{"formula": "ordered BeSiAs0.5P1.5", "sg": "C2", "xc": "HSE06 with spin–orbit coupling", "Seebeck coefficient S (undoped, DOS scattering, 900 K) [μV/K]": -528}
{"formula": "AgGaGeS4", "sg": "I-4", "case": "at a temperature of 300 K", "xc": "r²SCAN", "phonon frequency below which 50% of the heat is carried [cm-1]": 30, "phonon frequency below which 90% of the heat is carried [cm-1]": 92}